sinoite (N$_2$OSi$_2$), P$_\text{Si}$ center, charge -2, spin 1/2, about C1 symmetry, nucleus: N with 2 Si at 1.63 Å, 2.68 Å from the atom with the most spin by DD-PBE0 on HSE06 geometries (remark: this charge is never the stable one) => a$_{iso}$(¹⁴N) 26.6 MHz, nitrogen-14 anisotropic hyperfine parameter (A∥ − a)/2 3.79 MHz, ¹⁴N NQCC 1.07 MHz, net spin within the atom's Voronoi cell 0.082 electrons
beta-Si3N4 in P63/m, Cr on Si's site, charge 0, spin 1, about Cs symmetry, nucleus: N with 2 Si at 1.73 Å and 1 Cr at 1.83 Å, 1.83 Å from the atom with the most spin by hybrid DFT (HSE06) => a$_{iso}$(¹⁴N) -5.79 MHz, nitrogen-14 anisotropic hyperfine parameter (A∥ − a)/2 -0.57 MHz, ¹⁴N NQCC -1.59 MHz, EFG asymmetry parameter η 0.14, net spin within the atom's Voronoi cell 0.011 electrons, integrated s spin density inside the atomic PAW sphere -0.004 electrons
wurtzite GaN, F$_\text{i}$ center, charge 0, spin 1/2, about Cs symmetry, nucleus: N with 4 Ga at 1.93 to 1.97 Å, 2.72 Å from the atom with the most spin by DD-PBE0 on HSE06 geometries (remark: this charge is never the stable one) => a$_{iso}$(¹⁴N) 14.3 MHz, nitrogen-14 anisotropic hyperfine parameter (A∥ − a)/2 4.48 MHz, ¹⁴N NQCC 0.24 MHz, net spin within the atom's Voronoi cell 0.082 electrons
low quartz (O$_2$Si), N$_\text{O}$–Cu$_\text{i}$, charge +2, spin 1, about C1 symmetry, nucleus: N with 2 Si at 1.76 to 1.77 Å and 1 Cu at 1.85 Å, part of the defect and with the most spin by PBEsol on HSE06 geometries => a$_{iso}$(¹⁴N) 14.0 MHz, nitrogen-14 anisotropic hyperfine parameter (A∥ − a)/2 13.4 MHz, ¹⁴N NQCC 2.70 MHz, net spin within the atom's Voronoi cell 0.823 electrons